Simulation summary

Crystal  Space group  Case  Method  Remark  Result
BiGaCr₂S₆  #11  at T = 600 K  r²SCAN  -  κph ∥ a 1.2 W m⁻¹ K⁻¹; lattice thermal conductivity along [010] 6.5 W m⁻¹ K⁻¹; lattice thermal conductivity along [001] 1.5 W m⁻¹ K⁻¹
CdRhF6  R-3  -  r2SCAN and HSE06  -  ε∞ 2.73; ε_ionic 3.05; optical refractive index 1.65; optical birefringence 0.035; reflectivity below the band gap 0.060; electronic polarizability 9.55 Å³ per formula unit
triarsenic acid  #2  valence-band holes  r2SCAN with spin–orbit coupling  The holes are so heavy that they may hop rather than move in bands, which the calculation assumes  thermopower S with 1e+18 carriers/cm³ at 300 K 762 uV/K; thermopower S with 1e+19 carriers/cm³ at 300 K 564 uV/K; thermopower S with 1e+20 carriers/cm³ at 300 K 366 uV/K; thermopower S with 1e+21 carriers/cm³ at 300 K 170 uV/K
Pt₂SnSi₂  #194  -  PBEsol with spin–orbit coupling  -  relative increase in electrical resistivity with temperature at 300 K 0.36 % per K; volume resistivity at 77 K 2.5 μΩ cm; electrical resistivity ρ at 300 K of a 8 nm wire oriented along the most favourable of the three axes 23 μΩ cm; electronic mean free path λ at T = 300 K weighted by contribution to the current 10 nm; Drude relaxation time at 300 K 12 fs; electronic thermal conductivity from the Wiedemann–Franz law at 300 K 53 W m⁻¹ K⁻¹